Calculations on an O atom (bonded to 1 In and 2 Ga; 2.97 Å from the defect) at an O vacancy (charge 0; the missing O was bonded to 2 In and 1 Ga; nearest metals In at 1.6 Å, Ga at 1.8 Å, In at 2.7 Å, Ga at 3.0 Å and Ga at 3.3 Å) in amorphous indium-gallium oxide (1:2 In:Ga) with DFT (r2SCAN) (remark: such values missed their lab check; a learned potential made the glass) yield a C_Q(¹⁷O) of 5.77 MHz and an electric-field-gradient (EFG) asymmetry η of 0.12.

With DFT (r2SCAN), we obtain for an O atom (bonded to 2 Ga and 1 Zn; 3.06 Å from the defect) at an O vacancy holding one H (charge +1; as H on metal; the missing O was bonded to 2 Ga and 1 Zn; nearest metals Ga at 2.0 Å, Ga at 2.0 Å, Zn at 2.6 Å, Ga at 3.1 Å and Ga at 3.3 Å) in amorphous gallium-zinc oxide (5:1 Ga:Zn) (remark: such values missed their lab check; a learned potential made the glass) a C_Q(¹⁷O) of 6.36 MHz and an electric-field-gradient (EFG) asymmetry η of 0.40.

Calculations on an O atom (bonded to 2 In and 1 Ga; 3.30 Å from the defect) at interstitial H (charge +1; as a hydroxyl; nearest metals Ga at 2.4 Å, In at 2.6 Å, Ga at 2.8 Å, Ga at 2.9 Å and In at 3.0 Å) in amorphous indium-gallium oxide (2:1 In:Ga) with HSE06 on r2SCAN geometries (remark: such values missed their lab check; a learned potential made the glass) yield a C_Q(¹⁷O) of 4.57 MHz.

Calculations on an O atom (bonded to 1 Ga and 3 Zn; 3.04 Å from the defect) at an O vacancy (charge 0; the missing O was bonded to 2 Ga and 1 Zn; nearest metals Ga at 1.5 Å, Ga at 1.7 Å, Zn at 2.5 Å, Ga at 3.5 Å and Ga at 3.8 Å) in amorphous gallium-zinc oxide (1:1 Ga:Zn) with HSE06 on r2SCAN geometries (remark: such values missed their lab check; a learned potential made the glass) yield a C_Q(¹⁷O) of 2.27 MHz.